Simulation summary

MS0 run on SrGeF (R-3m), (11-20) surface, 4.1 Å film finished: ionization potential = 3.43 eV
r2SCAN+rVV10 run on WSnS4 (Pmmn), sheet, 1 layer finished: density of states within about 0.2 eV of the Fermi energy = 0.267 states/eV per atom
optB88-vdW run on SrAs (P-6m2), (11-20) surface, 9.6 Å film (remark: doubtful) finished: density of states within about 0.2 eV of the Fermi energy = 0.291 states/eV per atom
DFT (PBEsol) run on TaCo5Al4 (P4/mmm), (110) surface, 7.9 Å thick film finished: density of states within about 0.2 eV of the Fermi energy = 0.825 states/eV per atom